Computed values

Crystal; Theory; Remark; Result
single W adatom on Ir-substituted Ru(0001) (Ir in 1/4 of the top layer); RPBE; "not checked against measurements; the added element's arrangement is assumed"; ΔE_hop, easy direction 0.686 eV
single Co adatom on monolayer h-BN under 3% of biaxial tension; HSE06//r2SCAN+rVV10; the same calculation in r2SCAN+rVV10 missed its lab check on barriers; ΔE_hop, easy direction 0.026 eV
adsorbed Ga monomer on Si(100)-(2×1) with one Cl at each end of every surface dimer; r2SCAN+rVV10; "this method missed its lab check on barriers; may depend on the cell and k-mesh"; ΔE_hop, easy direction 0.397 eV
single adsorbed gold atom on (0001)-oriented cobalt strained 3% in biaxial tension; r2SCAN+rVV10; not checked against measurements; ΔE_hop, easy direction 0.114 eV
a single W adatom on Al(111) with Ge in a quarter of its top layer; DFT-PBEsol; "not checked against measurements; the adatom is metastable, as it's lower once it enters or rearranges the surface; it may sink or react before it hops; functionals disagree on its spin; the added element's arrangement is assumed"; "ΔE_hop, easy direction 0.540 eV; surface exchange barrier 0.016 eV"
single Co adatom on Zn-substituted Ta(110) (Zn in 1/4 of the top layer); DFT-PBEsol; "not checked against measurements; functionals disagree on its spin; the added element's arrangement is assumed"; "ΔE_hop, easy direction 0.953 eV; surface exchange barrier 0.728 eV"
Bi (isolated adatom) on TaN (cubic phase, bare (100) surface, distorted); r2SCAN+rVV10; "this method missed its lab check on barriers; the slab's magnetism may be an artefact; a soft, vacancy-free slab, unlike the real crystal"; "ΔE_hop, easy direction 0.280 eV; activation energy for adatom hopping in the second easiest direction 0.466 eV"
single adsorbed silver atom on (111)-oriented platinum strained 3% in biaxial tension; r2SCAN+rVV10; "not checked against measurements; the slab's magnetism may be an artefact"; ΔE_hop, easy direction 0.147 eV
a single In adatom on monolayer 1T-ZrS2; DFT-PBEsol; the same calculation in r2SCAN+rVV10 missed its lab check on barriers; ΔE_hop, easy direction 0.144 eV
a single Sb adatom on bare InAs(110); DFT-PBEsol; the same calculation in r2SCAN+rVV10 missed its lab check on barriers; "ΔE_hop, easy direction 0.250 eV; activation energy for adatom hopping in the second easiest direction 0.941 eV"
a single F adatom on Rh(110); RPBE; the same calculation in r2SCAN+rVV10 missed its lab check on barriers; "ΔE_hop, easy direction 0.070 eV; activation energy for adatom hopping in the second easiest direction 0.195 eV"
a single Hf adatom on Ag(111); RPBE; "the same calculation in r2SCAN+rVV10 missed its lab check on barriers; functionals disagree on its spin"; ΔE_hop, easy direction 0.031 eV
a single In adatom on bare WC(0001), ending in W; rev-vdW-DF2; the same calculation in r2SCAN+rVV10 missed its lab check on barriers; ΔE_hop, easy direction 0.051 eV
single zinc adatom on 4H-SiC(0001) bearing one H on each top Si atom; DFT-PBEsol; "the same calculation in r2SCAN+rVV10 missed its lab check on barriers; a barrier under about 0.01 eV isn't resolved"; ΔE_hop, easy direction 0.004 eV
one rhodium atom adsorbed on a 1T-phase SnS2 monolayer; DFT-PBEsol; the same calculation in r2SCAN+rVV10 missed its lab check on barriers; ΔE_hop, easy direction 1.651 eV
Mo/Ir(111) (single Mo adatom, 0.25 ML C); RPBE; "not checked against measurements; the search for paths was incomplete; a lower route may have been missed; the added element's arrangement is assumed"; ΔE_hop, easy direction 1.738 eV